First-principles data

- Ru2RhAl (P4/mmm): DFT-LDA formation energy -0.1 eV atom⁻¹
- PdAu (R-3m): TPSS formation energy -0.1 eV atom⁻¹